Computed values

With hybrid DFT (HSE06), we obtain for OsK₂O₂Br₄ (space group I4/mmm, #139) a highest zone-centre vibration of the computed cell of 1007 cm⁻¹.
With MACE-MPA-0 (machine-learned potential), we obtain for CoTeO (space group P4/nmm) a highest zone-centre vibration of the computed cell of 289.7 cm⁻¹.
With vdW-DF-cx, we obtain for ordered AgBr₀.₇₅I₀.₂₅ (space group Pm3̄m, #221) a highest zone-centre vibration of the computed cell of 139.9 cm⁻¹.
With DFT (r2SCAN), we obtain for ScLa₃O₆ (space group R3̄, #148) a highest zone-centre vibration of the computed cell of 564.8 cm⁻¹.
Calculations on K3Co2BiO6 (space group C2/m) with DFT (r2SCAN) (remark: not the ground state) yield a highest zone-centre vibration of the computed cell of 511.9 cm⁻¹ and a largest spin moment on one atom of 2.681 μB.
Calculations on Co₃W (space group I4/mmm, #139) with DFT (r2SCAN) (remark: doubtful) yield a highest zone-centre vibration of the computed cell of 283.5 cm⁻¹.
With rVV10, we obtain for vanadium(II) chloride (space group C2/m, #12) (applied [010]–[001] shear of +3%) a highest zone-centre vibration of the computed cell of 303.4 cm⁻¹, a largest spin moment on one atom of 2.464 μB, an energy relative to the unstrained cell of 0.532 meV/atom and a shear stress of 0.270 GPa.
Calculations on titanium dioxide (space group P3̄m1, #164) with rVV10 yield a highest zone-centre vibration of the computed cell of 613.3 cm⁻¹.
Calculations on IrCdRbI₂Br₂Cl₂ (space group P1, #1) with DFT (r2SCAN) yield a highest zone-centre vibration of the computed cell of 309.6 cm⁻¹ and an energy of mixing from RbCdIrBr4Cl2 and RbCdIrI4Cl2 in the C2 structure of -5.404 meV/atom.
Calculations on SbAsO2F2 (space group P1) with r²SCAN+D3(BJ) yield a highest zone-centre vibration of the computed cell of 772.1 cm⁻¹.
Calculations on V₄WMn (space group I4̄m2, #119) with SevenNet-0 (machine-learned potential) yield a highest zone-centre vibration of the computed cell of 240.9 cm⁻¹ and an energy of mixing from WV2 and MnV2 in the Fd-3m structure of 17.39 meV/atom.
With rVV10, we obtain for V₃NbS₁₀ (space group Pm, #6) a highest zone-centre vibration of the computed cell of 544.1 cm⁻¹ and an energy of mixing from V2S5 and Nb2S5 in the P21/m structure of 9.230 meV/atom.
Calculations on Sn3GeTe4 (space group R3m) with DFT (r2SCAN) yield a highest zone-centre vibration of the computed cell of 142.6 cm⁻¹ and an energy of mixing from GeTe and SnTe in the R3m structure of 10.29 meV/atom.
With DFT (r2SCAN), we obtain for PdNiSi₄ (space group P4/mmm, #123) a highest zone-centre vibration of the computed cell of 403.1 cm⁻¹.
Calculations on ordered Mo₀.₂₅W₀.₇₅Te₂ (space group P6̄m2, #187) with r²SCAN+rVV10 yield a highest zone-centre vibration of the computed cell of 278.2 cm⁻¹ and an energy of mixing from MoTe2 and WTe2 in the P-6m2 structure of -1.009 meV/atom.
With EAM (force field), we obtain for hcp iron a highest zone-centre vibration of the computed cell of 250.6 cm⁻¹.
With rVV10, we obtain for WSeTe (space group Cm, #8) a highest zone-centre vibration of the computed cell of 265.7 cm⁻¹.
With r²SCAN+rVV10, we obtain for SnO (space group Pca21) a highest zone-centre vibration of the computed cell of 534.3 cm⁻¹.
With r²SCAN+D3(BJ)-ATM, we obtain for GaAlSe₅ (space group I4̄, #82) a highest zone-centre vibration of the computed cell of 386.1 cm⁻¹.
With SevenNet-0 (machine-learned potential), we obtain for ordered Zn₀.₇₅Cd₀.₂₅Se (space group Amm2, #38) a highest zone-centre vibration of the computed cell of 205.8 cm⁻¹ and an energy of mixing from CdSe and ZnSe in the P42/mnm structure of 11.50 meV/atom.
With SevenNet-l3i5 (machine-learned potential), we obtain for CoCaOS (space group Cmc2₁, #36) (applied [010]–[100] shear of +3%) a highest zone-centre vibration of the computed cell of 413.2 cm⁻¹, an energy relative to the unstrained cell of 1.232 meV/atom and a shear stress of 0.779 GPa.
With DFT (PBEsol), we obtain for Li₂CsF₃ (space group I4/mmm, #139) a highest zone-centre vibration of the computed cell of 427.4 cm⁻¹.
Calculations on CsGeFBr₂ (space group P2₁/m, #11) with hybrid DFT (HSE06) (remark: doubtful: two programs disagree under PBEsol) yield a highest zone-centre vibration of the computed cell of 527.0 cm⁻¹.
With MACE-MPA-0 (machine-learned potential), we obtain for KLiCu2Se2 (space group C2/m) a highest zone-centre vibration of the computed cell of 290.9 cm⁻¹.